{"formula": "bare (111)-oriented platinum surface", "case": "surface Pt atom (bonded to 9 Pt, and to Ti of the adsorbate; 0.2 Å above the adsorbate-free surface's top heavy atom; one of 2 alike) beside the adsorbed product of the step TiCl3* → TiCl2* + Cl* (earlier: TiCl4 dissociates at its bond to Cl), at a coverage of 0.94/nm²", "xc": "r2SCAN on r2SCAN+rVV10 geometries", "remark": "the program warned about the relaxation's electronic state; the product may have lower forms", "ground-state q_Bader(Pt) [e]": -0.29, "final-state Bader charge of Pt, including the core-hole charge [e]": -0.21}